We ran HSE06 on tetragonal Ca3In2O6 (No. 139) (lattice fixed to that of Sr3In2O6) and found that its reflectance at 589 nm is 9.462 %, its optical constant n at 589 nm is 1.889, its k at 589 nm is 0.000, its optical constant n at 193 nm is 2.222 and its k at 193 nm is 0.480.
When orthorhombic PbGe2Si5 (No. 25) (under 2 GPa) is calculated with r2SCAN+rVV10, the reflectance at 589 nm is 42.95 %, the optical constant n at 193 nm is 0.928 and the k at 193 nm is 2.713.
When tetragonal V5RhIn2 (No. 115) is calculated with LDA, the reflectance at 589 nm is 57.62 %, the optical constant n at 589 nm is 3.106, the k at 589 nm is 3.529, the optical constant n at 193 nm is 1.143 and the k at 193 nm is 1.966.
We ran r2SCAN on tetragonal WMo4Si3 (No. 140) (applied [100]–[001] shear of +2.25%) and found that its reflectance at 589 nm is 51.10 %, its optical constant n at 589 nm is 3.551, its optical constant n at 193 nm is 2.169 and its k at 193 nm is 2.117.